- NaPbCuS2 (space group No. 13): HSE calculated minimum direct band gap 2.71 eV, calculated fundamental gap including spin–orbit effects 1.58 eV, calculated direct gap Eg,dir with spin-orbit coupling included 2.50 eV
- Y2Sc2Rh (space group No. 15): r²SCAN plasma frequency 2.04 eV, root-mean-square Fermi velocity 2.06 ×10⁵ m/s, resistivity–mean free path product (ρλ) 26.0 ×10⁻¹⁶ Ω m², ħω_p,min 1.96 eV, highest plasma frequency ωp in any direction 2.09 eV, product of bulk resistivity and mean free path (ρ0λ) along the optimal axis 25.1 ×10⁻¹⁶ Ω m²
- IrZnB (space group No. 11): r²SCAN bulk modulus B0 214 GPa
- FrCmS2 (space group No. 166): r2SCAN+rVV10 M_tot 0.00 μB per formula unit